Task: estimate the DFT-r2SCAN result for hexagonal Ge1 N3 Ti4 (P6_3/mmc).
Answer: ω_p (E ∥ a) 4.5 eV and plasma energy along the c axis 4.0 eV

Q: What does DFT-r2SCAN give for orthorhombic Ba1 Pd1 Sb2 (Cmcm)?
A: The ω_p is 3.5 eV, the Fermi velocity v_F (rms) is 0.69 ×10⁶ m/s, the electronic density of states N(E_F) for both spin directions is 0.28 per eV per atom, the dimensionless electron–phonon coupling (EPC) strength λ is 0.37, the electron–phonon transport coupling constant λ_tr is 0.37 and the energy below which phonons contribute 50% of the transport coupling constant λ_tr is 8.8 meV.

Task: estimate the DFT-r2SCAN result for hexagonal Sc3 Si5 (P-62m).
Answer: ω_p (E ∥ a) 3.5 eV and plasma energy along the c axis 3.4 eV

Q: What does DFT-r2SCAN give for tetragonal N5 Nb4 (I4/m)?
A: The ω_p is 5.0 eV, the Fermi velocity v_F (rms) is 0.76 ×10⁶ m/s, the logarithmic moment ω_ln of the Eliashberg function is 6.5 meV, the α²F(ω)/ω-weighted RMS phonon energy is 21 meV, the electron-phonon coupling constant λ times mean square phonon energy is 990 meV² and the median phonon energy weighted by α²F(ω)/ω is 7.3 meV.

Task: estimate the DFT-r2SCAN result for PrRu2Ge2 (I4/mmm).
Answer: ω_p 4.4 eV, Fermi velocity v_F (rms) 0.59 ×10⁶ m/s, logarithmic moment ω_ln of the Eliashberg function 16 meV, α²F(ω)/ω-weighted RMS phonon energy 19 meV, electron-phonon coupling constant λ times mean square phonon energy 97 meV² and median phonon energy weighted by α²F(ω)/ω 14 meV

Task: estimate the DFT-r2SCAN result for orthorhombic N4 Y3 Zr1 (Cmmm).
Answer: ω_p 4.8 eV, Fermi velocity v_F (rms) 0.90 ×10⁶ m/s, electronic density of states N(E_F) for both spin directions 0.15 per eV per atom, dimensionless electron–phonon coupling (EPC) strength λ 0.34, electron–phonon transport coupling constant λ_tr 0.41 and energy below which phonons contribute 50% of the transport coupling constant λ_tr 45 meV

Task: estimate the DFT-r2SCAN result for tetragonal Ag2 Nd1 Si2 (I4/mmm).
Answer: ω_p (E ∥ a) 4.5 eV and plasma energy along the c axis 4.1 eV

Q: What does DFT-r2SCAN give for cubic Rh4 Sr1 Y1 (F-43m)?
A: The ω_p is 4.5 eV, the Fermi velocity v_F (rms) is 0.47 ×10⁶ m/s, the electronic density of states N(E_F) for both spin directions is 0.64 per eV per atom, the dimensionless electron–phonon coupling (EPC) strength λ is 0.43, the electron–phonon transport coupling constant λ_tr is 0.44 and the energy below which phonons contribute 50% of the transport coupling constant λ_tr is 14 meV.